{"compound": "Al3Sc (scandium trialuminide)", "space_group": "Pm-3m", "system": "Ni substituting for Al at the (111) coherent twin boundary, mirror-type twin boundary, with respect to the same species on its bulk site", "method": "RPBE on rescaled r2SCAN geometries (VASP)", "remark": "not checked against measurements", "site energy (0.0 Å from the fault's middle, beside 8 Al and 4 Sc) [eV]": -0.141, "site energy (2.3 Å from the fault's middle, beside 8 Al and 4 Sc) [eV]": 0.048}
{"compound": "hydroxylated α-cristobalite SiO2(101) (4.9 OH/nm², single silanols)", "system": "etch step (*O)3SiF + HF(g) + H2O(g) → (*O)2SiF2 + *OH + H2O(g) (HF breaking the Si-O back bond, with H2O as the proton's relay; biaxially strained by -4%), lateral cell size: 1.50 nm²", "method": "HSE06-D3(BJ)//r2SCAN+rVV10 with a CCSD(T) cluster correction", "remark": "r2SCAN+rVV10 missed its lab check on barriers", "activation barrier (from the adsorbed state) [eV]": 1.58, "transition-state energy (relative to the separated reactants) [eV]": 0.48, "reverse barrier (from the adsorbed products) [eV]": 0.49}
{"compound": "heterobilayer with PtSe2 on top of polar CuBiP2Se6", "system": "(√3×√3)R30° on (1×1) supercells, strain on the polar layer, polarization reversed from away from PtSe2 to toward PtSe2", "method": "rev-vdW-DF2", "remark": "not checked against measurements", "change in the electrostatic potential step (vacuum above minus below) [V]": 0.522, "change in the mean electrostatic potential at PtSe2's atoms relative to the polar layer's [V]": 0.216}
{"compound": "magnesium cadmium telluride Mg3CdTe4", "space_group": "P-43m", "system": "arsenic interstitial, ordered alloy", "method": "HSE06", "remark": "a lower state may be missing; spin-orbit coupling matters here, and is left out; the host's gap may be too narrow; this method missed its lab check", "transition level above valence band (+1/-1) [eV]": 1.42, "transition level below conduction band (+1/-1) [eV]": 1.33}
{"compound": "a-In–Ga–Zn–O with cation ratio In:Ga:Zn = 4:2:3", "system": "Zn atom (bonded to 4 O; 3.39 Å from the defect) at an O vacancy with one H 3.7 Å away (charge -1; as H on metal; the missing O was bonded to 1 In, 1 Ga and 2 Zn; the metals nearest to the vacant site are Zn at 1.6 Å, In at 2.0 Å, In at 2.2 Å, Zn at 2.3 Å and Ga at 3.0 Å)", "method": "r2SCAN", "remark": "such values missed their lab check; a learned potential made the glass; it may ionize in a larger cell; metals trap two of the electrons, and in HSE06 such forms are almost never as stable as charge +1; the sign means little, as η is near 1", "quadrupole coupling C_Q of ⁶⁷Zn [MHz]": -15.0, "field-gradient asymmetry η": 0.99}
{"compound": "Pt on Si's site with added H near the interface of SiO2 on Si(001) (model 3)", "system": "3.4 Å into the Si from interface 1", "method": "r2SCAN", "remark": "one site in one model; not checked against measurements", "binding energy (positive if bound) relative to interstitial H 8.3 Å into the Si (Fermi level at the VBM of Si) [eV]": 1.08, "binding energy (positive if bound) relative to interstitial H 8.3 Å into the Si (Fermi level at mid-gap of Si) [eV]": 1.51, "binding energy (positive if bound) relative to interstitial H 8.3 Å into the Si (Fermi level at the CBM of Si) [eV]": 1.69}
{"compound": "interstitial Co in amorphous MgAl2O4", "system": "charge q = 0, average of all cells", "method": "DD-PBE0 on r2SCAN geometries", "remark": "not checked against measurements; a learned potential made the glass; charge or spin leaves the guest in some cells; an electronic state is unsure", "barrier to migrate 10 Å from its lowest site [eV]": 2.15}
{"compound": "TiAl (titanium monoaluminide)", "space_group": "P4/mmm", "system": "Br_i migration, least favorable direction for diffusion, contained in the (001) plane", "method": "RPBE + harmonic transition-state theory on rescaled r2SCAN geometries and vibrations", "remark": "not checked against measurements; run without spin, though r2SCAN would give the crystal moments; most of the impurity would be trapped at vacancies, so a measured diffusivity would be lower", "log10 of the diffusivity in m²/s (100 °C)": -27.9, "log10 of the diffusivity in m²/s (400 °C)": -18.2, "log10 of the diffusivity in m²/s (800 °C)": -13.6, "activation energy of diffusion (Arrhenius slope at 400 °C) [eV]": 1.62, "log10 of the diffusion prefactor D0 in m²/s (400 °C)": -6.0}